{"compound": "KBaBiCl₆", "space_group": "P3̄1c", "method": "DD-RSH-CAM with spin-orbit coupling", "theoretical excess of the least direct gap over the band gap by DD-RSH-CAM [eV]": 0.00}
{"compound": "trirutile-type NiTa₂O₆", "method": "r2SCAN+U", "net magnetic moment [μB/atom]": 0.00}
{"compound": "Mg₂MnNCl₃", "space_group": "P3m1", "method": "r2SCAN", "volume [Å³/atom]": 18.6}
{"compound": "LaGeI", "space_group": "P3̄m1", "method": "r2SCAN+rVV10", "bulk modulus [GPa]": 28}
{"compound": "BaVS3", "space_group": "Cc", "method": "r2SCAN", "formation energy [eV/atom]": -1.67}
{"compound": "CuScS₂", "space_group": "P3m1", "method": "HSE06 with spin-orbit coupling", "excess of the least direct gap over the band gap by HSE06 with spin-orbit coupling [eV]": 0.79, "narrowing of HSE06's band gap by spin-orbit coupling [eV]": 0.00}
{"compound": "KNa2BN2", "space_group": "I4/mmm", "method": "r2SCAN", "bulk modulus [GPa]": 48}
{"compound": "RbCaAs", "space_group": "P4/nmm", "method": "r2SCAN+rVV10", "shear modulus [GPa]": 12, "Young's modulus [GPa]": 31}